Simulation summary

Q: What does ωB97X-D3(BJ) give for the reactant complex of the gas-phase protolysis MoH2(EtCp)2 + HI → MoH(EtCp)2I + H2 (singlet)?
A: The entropy change from the isolated reactants at 298 K and 1 bar is -143.4 J/(mol K) and the sum of Hirshfeld atomic charges Σq over the fragment from reactant 1 is 0.10 e.

Task: estimate the HISS result for a non-defective Si-N bond near the Si3N4-on-Al0.25Ga0.75N interface (polar faces) (1.1 Å into the amorphous Si3N4 from interface 2, the N face, (000-1), of Al0.25Ga0.75N against Si3N4, total charge 0, reaction: Si-N + H2O → Si-OH + H-N) (remark: one path at one site in one model; the bonds that change differ from those named; an end point may not be fully relaxed; may include a change elsewhere in the stack; more than one step, with one saddle converged; not checked against measurements).
Answer: energy barrier from the initial state to the transition state 1.90 eV

Q: What does r2SCAN-D4//ωB97X-D3(BJ) give for the gas-phase adduct of Mo(NH2)Cl4 with NH3 preceding protonolysis to Mo(NH2)2Cl3 and HCl (spin doublet) (remark: not checked against measurements)?
A: The enthalpy at 298 K with respect to the infinitely separated reactants is -90.1 kJ mol⁻¹.

Task: estimate the DFT-PBEsol result for the band of the bend of OH bonded to Si (mixed with the Si-O stretch of OH bonded to Si; the 3rd highest in wavenumber of 3 such; 2 modes per cell) at the reacting site before the step Sn-O-H* + HfCl4 → Sn-O-HfCl3* + HCl (earlier: SnCl4 binds at O-H and loses Cl as HCl, then H2O replaces the grafted group's Cl with OH, releasing HCl (three times)) on low-cristobalite SiO2(101) (single-silanol coverage: 4.9 nm⁻²) (1.6 nm² per periodic cell) (remark: not checked against measurements).
Answer: surface-normal component of the infrared intensity per cell 60 km/mol

Q: What does DFT-r2SCAN give for a Zn atom (bonded to 4 O; 2.91 Å from the defect) at interstitial H (charge -1; as a hydroxyl; nearest metals Ga at 2.4 Å, In at 2.5 Å, Ga at 2.7 Å, Zn at 2.7 Å and In at 2.7 Å) in amorphous phase of In-Ga-Zn-O with 2:1:1 cation stoichiometry (remark: not checked against measurements; a learned potential made the glass; metals trap two of the electrons, and in HSE06 such forms are almost never as stable as charge +1; includes a lasting rearrangement of the glass; without the cell's charged background, about 0.2 eV higher per unit of positive charge; with the core hole its sign may differ)?
A: The Zn 1s binding energy shift without final-state effects, relative to the Zn average in the defect-free film is -0.09 eV and the initial-state ΔBE(Zn 1s) vs. the same atom without the defect is 0.07 eV.

Task: estimate the DFT-r2SCAN result for an O atom (bonded to 1 In and 3 Zn; 3.26 Å from the defect) at interstitial H (charge -1; as H on metal; nearest metals Zn at 1.6 Å, In at 1.8 Å, Zn at 2.4 Å, Zn at 2.9 Å and Zn at 3.1 Å) in amorphous In-Zn oxide (In:Zn = 1:2) (remark: such values missed their lab check; a learned potential made the glass; usually not the lowest form at this charge).
Answer: ¹⁷O quadrupole coupling C_Q (eQV_zz/h) -2.86 MHz and asymmetry parameter η of the electric field gradient tensor 0.77

Q: What does DFT-HSE06 give for the P(Si)–Mg(Si) center in β-trisilicon tetranitride in No. 176 (lowest-energy configuration for each charge state) (remark: not checked against measurements)?
A: The relaxation volume for q = -1, EF at the VBM is 6.3 Å³, the relaxation volume for q = -1, EF at the CBM is 4.1 Å³, the strain derivative of the defect formation energy, dE_f/dε, for biaxial tension in the (001) plane, q = -1, EF at the VBM is -107 meV/%, the strain derivative of the defect formation energy for uniaxial stress along [100] (tensile strain positive), charge state -1, EF at the VBM, minimum over defect orientations is -55 meV/% and the upper limit over orientations of the formation energy vs. tensile strain slope, uniaxial stress along [100], charge -1, Fermi energy at the valence band edge is -10 meV/%.

Task: estimate the HISS result for Re(Al) in aluminium nitride (AlN) (total magnetic moment 2 μB for q = +2 and 1 μB for q = +1) (remark: this method missed its lab check).
Answer: charge-state transition level (2+/+) referenced to the VBM 2.70 eV and charge-state transition level (2+/+) under the CBM 3.91 eV

Task: estimate the optB88-vdW//rev-vdW-DF2 result for the reaction Ti(CH3)2Cp2* + H* → Ti(CH3)Cp2* + CH4* on Si-terminated TiSi(210) (axes b < c < a) (remark: the same calculation in rev-vdW-DF2 missed its lab check).
Answer: barrier height from the separately adsorbed reactants 1.03 eV

Task: estimate the DD-PBE0 on HSE06 geometries result for Si(C) in 3C-carborundum in No. 216 (3C polytype, charge +1, spin 1/2, about Cs symmetry, nucleus: Si with 4 Si at 2.16 to 2.24 Å, part of the defect and with the most spin) (remark: the isotropic part lacks core polarization).
Answer: isotropic HFCC of ²⁹Si -2.24 MHz and axial spin-dipolar term b of the ²⁹Si A-tensor (A∥ = a_iso + 2b) -40.1 MHz

Task: estimate the harmonic transition-state theory on rev-vdW-DF2 result for the reaction HCOOH* → HCOO* + H* on Ir(111) precovered with 1.9 (EtCp) per nm² (1.61 nm² cell) (remark: this method missed its lab check on clean surfaces' barriers; any barrier to entering the layer is left out).
Answer: log10 of the reactive sticking coefficient at 300 °C, neglecting site blocking by the layer -0.1

Q: What does optB88-vdW//rev-vdW-DF2 give for the reaction Ni(Me-amd)2* → Ni(Me-amd)* + Me-amd* on Al/Ni-terminated NiAl(110) precovered with 12.2 Al per nm² (1.64 nm² cell, Me-amd: N,N'-dimethylacetamidinate) (remark: the same calculation in rev-vdW-DF2 missed its lab check on clean surfaces' barriers; the surface itself rearranges; an adsorbed state may be short-lived; the barrier may be far too high, as the top wasn't joined to the reactant; no saddle, as the path falls straight to the products; further bonds break past the saddle)?
A: The barrier along the proposed path, relative to the adsorbed reactant is 0.79 eV.

Task: estimate the DFT-HSE06 result for Hg on Al's site in alpha-Al2O3 in R-3c (charge 0, spin 1/2, about C1 symmetry, nucleus: O with 3 Al at 1.80 to 1.92 Å and 1 Hg at 2.09 Å, 2.83 Å from the atom with the most spin).
Answer: isotropic ¹⁷O hyperfine constant A_iso -2.47 MHz, anisotropic ¹⁷O hyperfine coupling constant b (A∥ = a + 2b) -7.09 MHz, e²qQ/h for ¹⁷O 2.50 MHz, ηQ 0.57, local spin population from Voronoi analysis 0.035 electrons and s-orbital spin population in the atom's PAW sphere 0.001 electrons

Task: estimate the r2SCAN-D4//ωB97X-D3(BJ) result for the reactant complex (RC) of the oxidative addition RhCl3(g) + HBr(g) → RhHBrCl3(g) (2S+1 = 1) (remark: not checked against measurements; a ground state's spin is unsure).
Answer: enthalpy at 298 K with respect to the infinitely separated reactants -49.8 kJ mol⁻¹

Task: estimate the DD-RSH-CAM result for Pt(i) in Al7BN8 in No. 8 (alloy with ordered site occupancies) (remark: a lower state may be missing; spin-orbit coupling matters here, and is left out; less sure for a partly filled d or f shell; this method missed its lab check).
Answer: charge-state transition level (4+/2+) referenced to the VBM 1.09 eV, charge-state transition level (4+/2+) under the CBM 4.81 eV, charge-state transition level (2+/+) referenced to the VBM 1.24 eV, charge-state transition level (2+/+) under the CBM 4.66 eV, charge-state transition level (+/0) referenced to the VBM 1.91 eV and charge-state transition level (+/0) under the CBM 3.98 eV

Task: estimate the HSE06 (partly with r2SCAN force constants) + T-matrix and Boltzmann transport result for Te on C's site in C in Fd-3m (charge +1, 1 unpaired electron, no free-carrier scattering, 1e20 defects/cm³) (remark: the same calculation in r2SCAN missed its lab check on dopants that give free carriers; leaves out scattering by the defect's spin or reorientation; from a small supercell, whose images affect the defect strongly).
Answer: average mass-only phonon-defect scattering rate at 4 THz 7.1 ns⁻¹, average mass-only phonon-defect scattering rate at 6 THz 140 ns⁻¹, average mass-only phonon-defect scattering rate at 8 THz 890 ns⁻¹, average mass-only phonon-defect scattering rate at 12 THz 100 ns⁻¹, average mass-only phonon-defect scattering rate at 16 THz 60 ns⁻¹ and average mass-only phonon-defect scattering rate at 24 THz 75 ns⁻¹

Q: What does PBEsol on HSE06 geometries give for a Si vacancy with added 3 H (charge 0; spin moment 1 μB; 3.1 Å into the 4H-SiC from the interface at the Si face (0001) of 4H-SiC; nearest its centre are H at 1.0 Å, H at 1.0 Å and H at 1.1 Å) in a stack of SiO2 on polar 4H-SiC surfaces (remark: atoms' shifts narrowly missed their lab check; one small model of the interface)?
A: The mean defect-induced chemical shift of the silicon 2p binding energy (initial state, 4 atoms, lower-valued of 2 environments at 3.2 Å from the defect centre) is -0.10 eV, the initial-state contribution to the defect-induced Si 2p binding-energy shift ΔEB of an individual atom 3.2 Å from the defect center (algebraically higher of 2 distinct shifts at that distance) is -0.04 eV, the change in initial-state Si 2p binding energy caused by the defect at one atom 3.3 Å from its centre is -0.12 eV, the change in initial-state C 1s binding energy caused by the defect at one atom 3.3 Å from its centre is 0.15 eV and the defect-induced C 1s core-level binding energy shift (initial-state approximation, mean of 3 atoms at 3.7 Å from the defect centre) is 0.04 eV.

Q: What does HSE06+rVV10 on r2SCAN+rVV10 geometries give for a single Re adatom on freestanding 1H-MoS2 monolayer with a vertical O_S + O_S substitutional pair (remark: not checked against measurements)?
A: The energy barrier for passing through the monolayer from its lowest-energy site is 3.11 eV.

Task: estimate the r2SCAN on PBEsol geometries result for randomly placed Pt atoms on W sites in W in Im-3m (12.0 per 100 lattice sites).
Answer: N(EF) 0.59 states/(eV atom)

Task: estimate the r2SCAN+rVV10 result for one adsorbed Ir atom on an Al(110) substrate (remark: this method missed its lab check on metal adatoms; the adatom is metastable, as it's lower once it enters or rearranges the surface).
Answer: Eb of the adatom relative to the free atom (negative = bound) -8.477 eV

Task: estimate the optB86b-vdW on r2SCAN geometries result for La(Mo) in trimolybdenum silicide (Mo3Si) in No. 223 (rich limits from the elemental reference phases or the onset of spontaneous vacancy formation, neglecting secondary compound phases) (remark: not checked against measurements).
Answer: La impurity formation energy in the Mo-rich limit, referenced to bulk La 3.51 eV and La impurity formation energy in the Si-rich limit, referenced to bulk La 3.10 eV

Q: What does RPBE give for a single Ti adatom at a close-packed step of Ta(110) (remark: the same calculation in r2SCAN+rVV10 missed its lab check on metal adatoms; functionals disagree on its spin)?
A: The adsorption energy at the step foot, relative to the free atom (negative = bound) is -5.146 eV.

Task: estimate the PBEsol ΔSCF on r2SCAN+rVV10 geometries result for a C atom (in a molecule with no bond to the surface; bonded to H, O and C) of intact adsorbed benzaldehyde on Ru(0001) fully covered with fcc-site H (at a coverage of 0.99/nm²) (remark: its lab check passed, but had no case like this; a charge-transfer final state, so the main line may lie higher).
Answer: C 1s binding energy (referenced to the Fermi level, calibrated to one measured line) 285.63 eV

Task: estimate the DD-r2SCAN result for the Ta(Hf)–N(O) center in baddeleyite-type hafnium(IV) oxide (on O bonded to 3 Hf at 2.08 Å on average, magnetization 0 μB per cell at charge +2 and 1 μB per cell at charge +1) (remark: one charge is never the lowest (negative U); a lower electronic state was found; such values missed their lab check).
Answer: vertical photoluminescence energy for electron capture at charge +2 0.95 eV

Q: What does r2SCAN on HSE06 geometries give for the F(i)–Mn(Ga) center in gallium mononitride (GaN) (charge -1, spin 2, about Cs symmetry, nucleus: Ga with 4 N at 1.94 to 1.95 Å, 3.19 Å from the atom with the most spin, mean of 2 alike)?
A: The e²qQ/h for ⁶⁹Ga is 2.22 MHz and the local spin population from Voronoi analysis is 0.010 electrons.

Task: estimate the DFT-r2SCAN result for an interstitially incorporated O2 molecule in underdense amorphous InGaZnO4 (density 4.75 g cm⁻³) (averaged over sites bordering voids, Fermi level at the bottom of the conduction band, O2 gas as reference) (remark: a learned potential made the glass; not checked against measurements, and a related check on crystals missed; without dispersion).
Answer: E_form, charge state 0 -0.18 eV, E_form, charge state -1 -0.52 eV and E_form, charge state -2 -0.39 eV

Task: estimate the transition-state theory on RPBE//r2SCAN+rVV10 result for the reaction C2H5* → H* + C2H4(g) (β-hydride elimination; the group's β H atom goes to a surface N atom that is three or more bonds from its site) at two bonded surface atoms (In-C2H5 and N-H) on otherwise clean InN(10-10) surface (in-plane supercell area 1.61 nm²) (remark: not checked against measurements).
Answer: log10 of k in 1/s for the activated step at a temperature of 400 °C 6.8, log10 of k in 1/s for the activated step at a temperature of 550 °C 8.1 and log10 of k in 1/s for the activated step at a temperature of 700 °C 8.9

Q: What does DD-RSH-CAM give for Ir(Al) in GaAl3P4 in No. 215 (alloy with ordered site occupancies) (remark: spin-orbit coupling matters here, and is left out; less sure for a partly filled d or f shell)?
A: The charge-state transition level (2+/+) referenced to the VBM is 0.40 eV, the charge-state transition level (2+/+) under the CBM is 2.06 eV, the charge-state transition level (+/0) referenced to the VBM is 0.98 eV, the charge-state transition level (+/0) under the CBM is 1.48 eV, the charge-state transition level (0/-) referenced to the VBM is 1.57 eV and the charge-state transition level (0/-) under the CBM is 0.89 eV.

Task: estimate the LAK on r2SCAN geometries result for an O atom (bonded to 1 In and 2 Ga; 3.20 Å from the defect) at an O vacancy holding one H (charge +1; as H on metal; the missing O was bonded to 1 In and 2 Ga; nearest metals Ga at 1.6 Å, Ga at 2.0 Å, In at 2.5 Å, Ga at 3.3 Å and Ga at 3.6 Å) in indium gallium oxide (amorphous, 1 In per 5 Ga) (remark: such values missed their lab check; a learned potential made the glass).
Answer: ¹⁷O quadrupole coupling C_Q (eQV_zz/h) 4.00 MHz

Q: What does DFT-r2SCAN give for the recoil ejection of AsS from the surface of GaAs(100)-(2×2), ending in As-S pairs (kick along the outward normal to the group AsS as a whole with ligands that it shared with its neighbours, which has 2 As-Ga and 2 S-Ga bonds to the surface and whose As is outermost, 1.28 nm² cell at 0 K) (remark: not checked against measurements)?
A: The frozen-geometry removal energy E_rem of neutral AsS is 7.09 eV.

Task: estimate the HISS result for an O vacancy with added H and OH near the interface of SiO2 on Si(001) (model 3) (at a depth of 5.6 Å in amorphous SiO2 from interface 1) (remark: one site in one model; includes a wider rearrangement of the stack; a lower structure may be missing; not checked against measurements).
Answer: binding energy (positive if bound) relative to a free H atom and a free OH radical (Fermi level at the VBM of Si) 7.86 eV

Q: What does CCSD(T)//ωB97X-D3(BJ) give for the gas-phase dissociative ionization e⁻ + InF3(NHMe2) → InF3⁺ + HNMe2 + 2 e⁻ (remark: not checked against measurements)?
A: The 0 K thermochemical threshold energy is 14.96 eV.